Calculated properties

r²SCAN gives Hf3Ti3In2 [Pmmm] a principal component of the electric field gradient at the indium site of -1.17 ×10²¹ V/m², an asymmetry parameter of the electric field gradient at In of 0.28, a magnitude of the In quadrupole coupling constant of 21.8 MHz and a highest nuclear quadrupole resonance frequency of indium of 3.61 MHz.
r²SCAN predicts that AlWIr₂ [#123] has a principal component of the electric field gradient at the tungsten site of 6.18 ×10²¹ V/m², an asymmetry parameter of the electric field gradient at W of 0.00, a principal component of the electric field gradient at the aluminum site of -0.14 ×10²¹ V/m², an asymmetry parameter of the electric field gradient at Al of 0.00, a magnitude of the Al quadrupole coupling constant of 0.514 MHz and a highest nuclear quadrupole resonance frequency of aluminum of 0.154 MHz.
r²SCAN predicts that Co₅W [#189] has a principal component of the electric field gradient at the tungsten site of 7.73 ×10²¹ V/m² and an asymmetry parameter of the electric field gradient at W of 0.00.
r²SCAN predicts that PtAgIO₆ [#163] has a principal component of the electric field gradient at the silver site of -3.79 ×10²¹ V/m², an asymmetry parameter of the electric field gradient at Ag of 0.00, a principal component of the electric field gradient at the iodine site of 7.97 ×10²¹ V/m², an asymmetry parameter of the electric field gradient at I of 0.00, a magnitude of the I quadrupole coupling constant of 133 MHz and a highest nuclear quadrupole resonance frequency of iodine of 39.8 MHz.
r²SCAN gives NdHF₁₀B₂ [#11] a principal component of the electric field gradient at the hydrogen site of 3.17 ×10²¹ V/m², an asymmetry parameter of the electric field gradient at H of 0.03, a magnitude of the H quadrupole coupling constant of 0.219 MHz and a highest nuclear quadrupole resonance frequency of hydrogen of 0.166 MHz.
r²SCAN predicts that TaLaSe₃ [#12] has a principal component of the electric field gradient at the lanthanum site of -3.58 ×10²¹ V/m², an asymmetry parameter of the electric field gradient at La of 0.28, a magnitude of the La quadrupole coupling constant of 17.8 MHz, a highest nuclear quadrupole resonance frequency of lanthanum of 3.79 MHz, a principal component of the electric field gradient at the tantalum site of -15.8 ×10²¹ V/m² and an asymmetry parameter of the electric field gradient at Ta of 0.68.
r²SCAN predicts that Mn₂La₂Ge₂N [#12] has a principal component of the electric field gradient at the lanthanum site of 5.18 ×10²¹ V/m², an asymmetry parameter of the electric field gradient at La of 0.99, a magnitude of the La quadrupole coupling constant of 25.8 MHz, a highest nuclear quadrupole resonance frequency of lanthanum of 4.94 MHz, a principal component of the electric field gradient at the manganese site of -4.29 ×10²¹ V/m² and an asymmetry parameter of the electric field gradient at Mn of 0.13.
r2SCAN+rVV10 predicts that AgTlNaCl₃ [#11] has a principal component of the electric field gradient at the sodium site of 0.28 ×10²¹ V/m², an asymmetry parameter of the electric field gradient at Na of 0.56, a magnitude of the Na quadrupole coupling constant of 0.701 MHz, a highest nuclear quadrupole resonance frequency of sodium of 0.368 MHz, a principal component of the electric field gradient at the thallium site of 6.05 ×10²¹ V/m² and an asymmetry parameter of the electric field gradient at Tl of 0.47.